Simulation summary

| Formula | Symmetry | Functional | Mean Bader basin volume V_Bader of Sr [Å3] | Mean Bader basin volume V_Bader of Ce [Å3] | Mean Bader basin volume V_Bader of Ge [Å3] | Mean Bader basin volume V_Bader of O [Å3] |
|---|---|---|---|---|---|---|
| SrCeGe2O7 | C2 | r²SCAN | 17.6 | 16.4 | 8.1 | 16.7 |